DFT results

Cu2GaAlSe4 (space group No. 82), point defect Ga_Al⁰, 32-atom supercell, referenced to the pure elements by PET-OMat-S (machine-learned potential) → formation energy 0.61 eV
HfZrTiN3 (space group No. 44), point defect Va_Zr⁰, 30-atom supercell, referenced to the pure elements by PET-OMAD-S (machine-learned potential) → formation energy 3.09 eV
CdInAlO4 (space group R3m), neutral Cd vacancy, 28-atom cell, from the pure elements by WC (remark: doubtful: it includes the strain energy of another functional's geometry) → formation energy 4.88 eV
cubic strontium titanium oxide, point defect Va_Sr⁰, 40-atom supercell, referenced to the pure elements by DFT (PBE) → formation energy 8.31 eV
ordered In0.4Al0.6Sb (space group No. 8), point defect Va_Sb⁰ (site 3 of 5), 30-atom supercell, referenced to the pure elements by DFT (PBE) (remark: doubtful) → formation energy 2.96 eV
Ag2GaAlSe4 (space group No. 82), point defect Va_Ag⁰ (site 2 of 2), 32-atom supercell, referenced to the pure elements by DFT (PBE) (remark: doubtful: it includes the strain energy of another functional's geometry) → formation energy 0.52 eV
Y2Sc2InN5 (space group No. 8), point defect Va_Y⁰ (site 2 of 2), 30-atom supercell, referenced to the pure elements by SCAN (remark: doubtful: it includes the strain energy of another functional's geometry) → formation energy 9.41 eV
strontium digallide (space group No. 191), point defect Va_Ga⁰, 24-atom cell, Ga-rich growth conditions by MACE-MPA-0 (machine-learned potential) → formation energy 1.57 eV
ordered Si0.875Ge0.125 (space group No. 215), point defect Va_Si⁰ (next to 4 Si), 32-atom cell, Ge-rich growth conditions by DFT (PBE) (remark: doubtful: it includes the strain energy of another functional's geometry) → formation energy 3.40 eV
B1 sodium iodide, point defect H_i⁰, 32-atom cell, Na-rich growth conditions by DFT (PBEsol) → formation energy 2.13 eV
In3Ga2As5 (space group Cm), neutral In vacancy (site 1 of 2), 30-atom cell, from the pure elements by MACE-MPA-0 (machine-learned potential) → formation energy 1.97 eV
lithium arsenide (space group No. 225), point defect Va_As⁰, 64-atom cell, Li-rich growth conditions by DFT (LDA) (remark: doubtful: it includes the strain energy of another functional's geometry) → formation energy 1.02 eV